Simulation summary

aqueous cleavage of the Si-N bond of Si(NH2)3-NH2 (a cluster model of silicon nitride) by HO2⁻ (keeping its O-O bond), 3 added explicit waters, c(etchant) = 1 mol/L, along the associative path
functional: ωB97M-V/SMD//B3LYP-D4
remark: this method missed its lab check
electronic energy of the third transition state relative to the separated reactants (Si-N breaks): -40.5 kJ/mol
electronic energy of the product complex relative to the separated reactants: -94.2 kJ/mol